Crystal	Case	Theory	Remark	Mean cation–O bond length for 4-coordinate O at the surface [Å]	Average Bader charge on surface O atoms bonded to 4 cations [e]
vacuum-separated HfO2 (100) slab containing 6 cation planes and constructed from the non-centrosymmetric orthorhombic structure (space group Pca2_1)	polar c axis, 1 NH substituting for O per face in a 25 Å² surface cell	r²SCAN+rVV10	not checked against measurements	2.20	-1.34